According to PBEsol+U, CrF3 (chromium fluoride) in #167 (+2.4% biaxial strain in the (0001) plane) has a maximum local spin moment of 2.860 Bohr magnetons. In experiments on unstrained CrF3 (rhombohedral VF3 type, R-3c), the ordered moment is 3 μB (for Cr, neutron diffraction).
At the revPBE+D3 level, InAlO3 (indium aluminum oxide) in #8 (-1% biaxial strain in the (001) plane) shows a computed minimum vertical band gap of 1.892 eV.